{"formula": "clean AlAs(110) surface", "case": "neutral S atom on As's site, 1.36 nm² supercell", "xc": "r2SCAN+rVV10", "Bader charge of S in the topmost layer [e]": -1.67, "q_Bader(S), second atomic layer [e]": -1.72, "Bader charge of S in the third atomic layer [e]": -1.69, "q_Bader(S), fourth atomic layer [e]": -1.68, "Bader charge of S in the sixth atomic layer [e]": -1.68}
{"formula": "cubic GaAl₃P₄", "sg": "P-43m, #215", "case": "S at the P position (S_P), chemically ordered alloy", "xc": "r²SCAN", "Bader charge of the S atom in charge state +1 [e]": -1.51}
{"formula": "clean diamond(001)-2×1", "case": "neutral S atom on C's site, 1.01 nm² cell", "xc": "r2SCAN+rVV10", "remark": "a carrier lies partly on the slab's underside; a structure isn't fully relaxed; its electronic state is in doubt; the reference's carrier lies at the surface, so it depends on that one's depth", "q_Bader(S), second atomic layer [e]": 0.54}